[HSE06] triclinic Cu2InAlSeS3 (#1), (10-1)-oriented surface, terminated by S over Al, from the bulk band edges: electron affinity = 4.40 eV
[r2SCAN+U] cubic Sr2CoNbO6 (#225), (311)-oriented surface, terminated by a half layer of Nb over SrO3, from the bulk band edges: ionization energy = 5.82 eV
[r2SCAN] monoclinic Sc5O2 (#15), (331)-oriented surface, terminated by Sc5O2 over Sc5O2: work function = 3.05 eV
[r2SCAN with HSE06 band edges] monoclinic BaSc2Si3O10 (#11), Sc-site Mg: zero phonon line (electron capture at charge 0) = 5.61 eV, relaxation energy (electron capture at charge 0) = 1.09 eV, mean phonon energy (electron capture at charge 0) = 75 meV, lower bound on the Huang Rhys factor (electron capture at charge 0) = 14.5, classical barrier to nonradiative capture (electron capture at charge 0) = 4.72 eV, emission peak if radiative (electron capture at charge 0) = 4.53 eV